According to r2SCAN+rVV10, BaCa2Ti2O7 in I4/mmm has a mass per unit volume of 4.70 g/cm3, an energy relative to competing phases of 26 meV atom⁻¹ and a cohesion energy of 6.46 eV/atom.

According to r2SCAN, AuZn in P6$_3$/mmc has a mass per unit volume of 11.86 g/cm3, an energy relative to competing phases of 60 meV atom⁻¹, a cohesion energy of 2.62 eV/atom and an electronic density of states at the Fermi level N(E$_F$) of 0.24 per eV per atom.

At the r2SCAN level, Zr8Al32C32O in P3m1 (no spin) shows a mass per unit volume of 3.85 g/cm3, a cohesion energy of 5.95 eV/atom and an electronic density of states at the Fermi level N(E$_F$) of 0.242 per eV per atom.

At the r2SCAN level, AgInTe2 in I-42d shows a mass per unit volume of 5.82 g/cm3, an energy relative to competing phases of -37 meV atom⁻¹ and a cohesion energy of 2.83 eV/atom. When AgInTe2 (I-42d) is measured, the density is 6.12 g/cm³ (chalcopyrite, X-ray) and the cohesive energy is 2.68 eV per atom (mass spectrometry).

According to r2SCAN, KNaCl$_2$ in R$\bar{3}$m has a mass per unit volume of 2.10 g/cm3, an energy relative to competing phases of 19 meV atom⁻¹ and a cohesion energy of 3.28 eV/atom. As measured, Na0.5K0.5Cl (alloy, Fm-3m) has a density of 2.0538 g/cm³ (X-ray density from lattice constant).

According to r2SCAN+U, MgV$_3$O$_9$ in C2/c has a mass per unit volume of 2.58 g/cm3 and an energy relative to competing phases of 125 meV atom⁻¹.

At the r2SCAN+rVV10 level, CuHg$_2$InSe$_4$ in Cm shows a mass per unit volume of 7.02 g/cm3, an energy relative to competing phases of 32 meV atom⁻¹, a cohesion energy of 2.73 eV/atom and an electronic density of states at the Fermi level N(E$_F$) of 0.01 per eV per atom.

At the r2SCAN level, PdAsS in P2$_1$3 shows a mass per unit volume of 6.58 g/cm3, an energy relative to competing phases of -52 meV atom⁻¹, a cohesion energy of 3.71 eV/atom and an electronic density of states at the Fermi level N(E$_F$) of 0.48 per eV per atom.